* VW8Mo4 in R-3m: GAM density of states within about 0.4 eV of the Fermi level 0.441 states/eV per atom
* Sr2HfPt4Ge3 in C222, Co substituting for Pt (site 1 of 3), 1 in 12: r2SCAN density of states within about 0.4 eV of the Fermi level 0.502 states/eV per atom, spin polarisation near the Fermi level 2.03 %, net spin moment of the cell 1.644 μB, largest spin moment on one atom 1.524 μB